According to GGA-PBEsol, a neutral vacancy on the Al sublattice (V_{Al}) in MAX-phase chromium aluminum carbide (in the aluminum-rich limit) has a ΔE_f of 2.18 eV.
According to r²SCAN, a neutral vacancy on the N sublattice (V_{N}) in triclinic CrZr31O15N33 [#1] (in the nitrogen-rich limit) has a ΔE_f of 0.66 eV.
According to r²SCAN, a neutral Ti vacancy in Zn4TiMo3O12 [Cm] (Ti-rich) has a ΔE_f of 12.83 eV.
At the r²SCAN level, a neutral N vacancy in KHf2N3 [P-3m1] (N-rich) shows a ΔE_f of 4.30 eV.
At the r²SCAN level, a neutral vacancy on the Cu sublattice (V_{Cu}) in tetragonal CuNiMn2S4 [#121] (in the copper-rich limit) shows a ΔE_f of 1.21 eV.
According to r²SCAN+rVV10, a neutral vacancy on the S sublattice (V_{S}) in triclinic Mg2WMo5S8 [#1] (in the sulfur-rich limit) has a ΔE_f of 3.49 eV.
According to r²SCAN, a neutral N vacancy in Hf3N4 [Imma] (N-rich) has a ΔE_f of 3.70 eV.
At the r²SCAN level, a neutral Pd vacancy in HfPd3 [P63/mmc] (Pd-rich) shows a ΔE_f of 2.21 eV.